Q: What does r²SCAN give for a free-standing 0.99 nm thick (110) film of CuAl2 (space group I4/mcm) (9 atomic layers, both faces Al-terminated and cut 1.35 Å above the next Al layer, with 4.9 N atoms/nm² adsorbed in an ordered layer on the top face, 300 K, current along [001], by projection on atomic spheres)?
A: The ballistic conductance projected onto layer 6 from the top (Al), normalised to the total is 4.8 %, the ballistic conductance projected onto layer 7 from the top (Cu), normalised to the total is 25.2 %, the ballistic conductance projected onto layer 8 from the top (Al), normalised to the total is 5.7 % and the ballistic conductance projected onto layer 9 from the top (Al), normalised to the total is 10.5 %.